First-principles data

formula, space group, case, functional, remark, result
the aqueous cleavage of the Si-Ge bond of SiHF2-GeH3 (a cluster model of SiGe) by F⁻, -, "3 further explicit waters, etchant at 1 mol/L, associative path", PBE0-D3(BJ)/SMD//B3LYP-D4, "this method missed its lab check; in ωB97M-V/SMD it lies below a neighboring minimum, so is no barrier from that side", free energy of the second transition state (formation of the Si–O bond) relative to the isolated reactants at 25 °C 27.4 kJ mol⁻¹; ΔG‡ of TS4 measured from the separated reactants at 25 °C (step with 2 H transfers) 12.1 kJ mol⁻¹
monoclinic ZrO₂, -, "V(O)–Cl(O), charge -2, spin 1/2, on the O site with 4 Zr at a mean 2.21 Å and the O site with 3 Zr at a mean 2.09 Å, about C1 symmetry, nucleus: Zr with 5 O at 2.13 to 2.45 Å and 1 Cl at 2.41 Å, 3.19 Å from the atom with the most spin", PBEsol on HSE06 geometries, not checked against measurements, CQ(⁹¹Zr) 14.6 MHz
Co adatom on freestanding N-doped divacancy graphene with 4 N atoms substituted at the vacancy edge, -, -, HSE06+rVV10 on r2SCAN+rVV10 geometries, the same calculation in r2SCAN+rVV10 missed its lab check, "adsorption energy at the most stable site, relative to the isolated atom (positive = bound) 7.00 eV; most favorable site energy, adatom on the perfect sheet as reference -6.73 eV"
a 2-atom Ag cluster on graphene, -, unreacted with the surface, DFT (PBEsol), the same calculation in r2SCAN+rVV10 missed its lab check, energy of the heaped or upright form less the flat-lying form -0.24 eV
a-InGaZnO (In:Ga:Zn = 4:2:3), -, "O atom (bonded to 2 Ga and 1 Zn; 3.81 Å from the defect) at interstitial H (charge -1; as a hydroxyl; nearest metals Ga at 2.2 Å, Zn at 2.2 Å, Ga at 2.5 Å, Zn at 2.6 Å and In at 3.1 Å)", HSE06 on r2SCAN geometries, "such values missed their lab check; a learned potential made the glass; metals trap two of the electrons, and in HSE06 such forms are almost never as stable as charge +1; includes a lasting rearrangement of the glass", ¹⁷O C_Q 4.83 MHz
clean Cu(111) surface, -, "reaction Hf(NEtMe)4 → Hf(NEtMe)3* + NEtMe* (Hf(NEtMe)4 = tetrakis(ethylmethylamido)hafnium), surface cell area 1.48 nm², p = 10 Pa", transition-state theory on r2SCAN+rVV10, this method missed its lab check on sticking probabilities, log10 of the first-order pre-exponential factor for reaction of the adsorbed species in s⁻¹ at 250 °C 12.1; log10 of the rate constant from the adsorbed state in s⁻¹ at 250 °C 8.3
amorphous Al₂O₃ surface with an OH density of 7.2 nm⁻², -, "reaction WF6 → WF5* + F* at a full inhibitor layer of bis(dimethylamino)dimethylsilane (bound by SiMe2(NMe2)2 + H* → SiC4H12N* + C2H7N; 1.8 per nm²), less one molecule per cell,, surface cell area 1.11 nm²", optB88-vdW//r2SCAN+rVV10, not checked against measurements; one patch of a glass that a learned potential made; other bonds change too; the slab has a lower form; the top may be a constrained point on the way into the layer, "ΔE‡ relative to the separated reactants -0.28 eV; shift of the transition-state energy by the inhibitor, inhibited less uninhibited surface, each at its best site 1.02 eV"
gas-phase adduct of RhCl₃ with HCOOH preceding protonolysis to Rh(HCOO)Cl₂ and HCl, -, in the singlet electronic state, ωB97X-D3(BJ), -, sum of Hirshfeld charges on the atoms of the first reactant -0.13 e
inward diffusion of N at the Ru(10-10) surface, -, "1.4 N atoms/nm², from its most stable site up to 2.15 Å deep to that 2.15 to 4.3 Å deep", BEEF-vdW on rescaled rev-vdW-DF2 geometries, -, ZPE-uncorrected overall barrier 2.15 eV
t-phase Hf₀.₅Zr₀.₅O₂ (P42/nmc) with 3.12% Sr (cation-site basis) and 1.56% compensating O vacancies (O-site basis), -, "in-plane lattice fixed to the polar phase's (111) plane at +3% biaxial strain, most stable orientation of this phase, one Zr₁₆Hf₁₅SrO₆₃ special quasirandom structure", DFT (PBEsol), "not checked against measurements; the tetragonal cell is distorted, and is tetragonal only on average", average high-frequency dielectric constant ε∞ 5.18
pair of neutral Ge and Se atoms in vacuum, -, "lowest-energy state found, with respect to the isolated atoms", scalar-relativistic ωB97M-V, not checked against measurements, V(r = 0.25 Å) 11011.1 eV; V(r = 0.3 Å) 7175.6 eV; V(r = 0.35 Å) 4755.8 eV; V(r = 0.4 Å) 3306.7 eV; V(r = 0.45 Å) 2373.7 eV; V(r = 0.5 Å) 1725.8 eV
otherwise H-passivated Si(001)-(2×1) surface, -, "cell's unreacted Si-H bonds (14, held in place) around the step Cl* + H* → HCl(g) (with one atom from each of two neighbouring top atoms that aren't dimerised (GeH-Cl and GeH-H); each site atom also has an outer H), 2.4 nm² surface cell", PBEsol Born charges, "not checked against measurements; the product may have lower forms; rough, from few k-points", "integrated molar absorption coefficient summed over their IR stretching bands (after the step, field normal to the surface) 185 km/mol"
clean W(110) surface, -, "reaction Mo(C6H6)2 → C12H11Mo* + H* (by C-H scission) at a full inhibitor layer of (dimethylamino)trimethylsilane (bound by SiMe3(NMe2) → SiC5H14N* + ½ H2; 2.0 per nm²), surface cell area 1.48 nm², p = 10 Pa", transition-state theory on rev-vdW-DF2//r2SCAN+rVV10, "not checked against measurements; no path to this product was searched; the inhibitors move aside, over an unknown barrier; with estimated vibrations", log10 of the rate constant of the reverse reaction in s⁻¹ at 250 °C -13.9
gas-phase dissociative ionization e⁻ + MgCl(OEt) → Mg(OEt) + Cl⁺ + 2 e⁻, -, -, B2GP-PLYP-D3(BJ)//ωB97X-D3(BJ), not checked against measurements, thermochemical onset at 0 K 17.61 eV
TaSi₂, P6₂22, Ta on Si's site paired with one Si vacancy, DFT (PBEsol), the same calculation in r2SCAN missed its lab check on diffusion in compounds, effective defect formation energy in the stoichiometric compound at 300 °C 3.91 eV
monoclinic HfO2, P21/c, "F on O's site, threefold O site, charge +1", DFT (r2SCAN), -, F off-centering distance d_off 0.06 Å
(101)-oriented α-cristobalite SiO₂ with a single-silanol surface concentration of 4.9 × 10¹⁴ cm⁻², -, "In atom (in C6H20InN3; bonded to 3 N, and to 2 O of the surface) of reacted In(NMe2)3 (turned into C6H20InN3 (with H2 from the slab, on O)), at a coverage of 0.61/nm²", r2SCAN on r2SCAN+rVV10 geometries, other products may be lower, "ground-state q_Bader(In) 1.81 e; final-state partial charge on In from Bader analysis, including the charge of the core hole 2.21 e; Bader electrons gained by the adsorbate upon core-hole creation (overestimates the charge transfer) 0.23"
single W atom on freestanding monolayer 1H-MoS₂ with one Mo and three adjacent S atoms removed from the upper face, -, adsorption site on approach from below, r2SCAN+rVV10, -, Bader charge of W 0.89 e; local magnetic moment on the W atom from Hirshfeld partitioning 0.00 Bohr magnetons; total spin magnetic moment 0 Bohr magnetons; nearest-neighbour W–S distance 2.32 Å; nearest-neighbour W–Mo distance 2.97 Å
unsupported ultrathin film of rutile-phase GeO₂ (P42/mnm) consisting of 6 cation planes parallel to (100), -, zero adsorbate coverage, r2SCAN+rVV10, not checked against measurements, surface energy γ (mean of both faces) 1.48 J m⁻²; formation energy from the bulk rutile polymorph (P42/mnm) 388.5 meV per cation; unsigned vacuum potential jump ΔV_vac between opposite faces 0.00 eV
Zr₅Sn₃B, P6₃/mcm, r2SCAN-optimized geometry, hybrid DFT (HSE06), -, "ballistic-limit conductance per cross-sectional area, current crossing the (0001) plane 0.450 ×10¹⁵ S/m²; ballistic-limit conductance per cross-sectional area, current crossing the (10-10) plane 0.175 ×10¹⁵ S/m²; ballistic-limit conductance per cross-sectional area, current crossing the (11-20) plane 0.178 ×10¹⁵ S/m²; ballistic-limit conductance per cross-sectional area, current crossing the (10-11) plane 0.387 ×10¹⁵ S/m²"
intermediate of the gas-phase ligand exchange Cu(Me-amd) + Al(CH3)3 → Cu(CH3) + Al(Me-amd)(CH3)2, -, "singlet, with both the old and the new bonds; Me-amd: N,N'-dimethylacetamidinate", ωB97M-V//ωB97X-D3(BJ), not checked against measurements, enthalpy at 298 K with respect to the infinitely separated reactants -243.7 kJ mol⁻¹
"near-interfacial V_O defect with one F atom added, a-Al₂O₃ on a-InGaZnO₄", -, "a-Al₂O₃ side of interface 2, d = 5.1 Å", hybrid DFT (HSE06), one site in one model; includes a wider rearrangement of the stack; a lower structure may be missing; not checked against measurements, "binding energy of F relative to a free F atom (positive if bound), Fermi level at the VBM of amorphous InGaZnO₄ 1.79 eV; detachment energy of fluorine as a free atom when the Fermi level lies at midgap of amorphous InGaZnO₄ 3.10 eV; E_bind of F (isolated-atom reference, positive = stable against loss of the atom), EF at the amorphous InGaZnO₄ CBM 4.41 eV"
short-circuited W(110)/Hf₀.₅Zr₀.₅O₂(001)/W(110) capacitor with a monoclinic (P21/c) film, -, "8 cation planes thick, ordered alloy, clamped to the polar phase's lattice, twofold axis a along the polar phase's long axis, bcc W strained to fit the film, abrupt single-domain model, planes counted from an interface, mean of both sides", r2SCAN+rVV10, not checked against measurements, electronic density of states D(EF) in cation layer 1 0.099 per eV per cation; electronic density of states D(EF) in cation layer 2 0.0039 per eV per cation; electronic density of states D(EF) in cation layer 3 0.00026 per eV per cation; electronic density of states D(EF) in cation layer 4 1.4e-05 per eV per cation
Ir(100) with one top-layer Ir atom replaced by Mg, -, -, r2SCAN+rVV10 on rescaled rev-vdW-DF2 geometries, "the same calculation in rev-vdW-DF2 missed its lab check on pure metals; the real surface reconstructs, unlike this one", "substitutional energy of Mg at the Ir site (μ_Mg and μ_Ir from the pure solids) -1.72 eV; impurity segregation energy, E(this site) − E(same site type 3.8 Å deep) -1.04 eV"